{"formula": "Ba4AgGa5Se12", "sg": "P-4", "xc": "HSE06", "magnetic moment [μB/atom]": 0.00}
{"formula": "Ga7InMg4N16Sn4", "sg": "I-4", "xc": "r2SCANh", "magnetic moment [μB/atom]": 0.00}
{"formula": "fluorite-type F2Mg", "sg": "Fm-3m", "xc": "r2SCAN", "magnetic moment [μB/atom]": 0.00}
{"formula": "Dy5Ru2Te2", "sg": "Cmce", "xc": "r2SCAN+rVV10", "remark": "4f moments left out", "magnetic moment [μB/atom]": 0.00}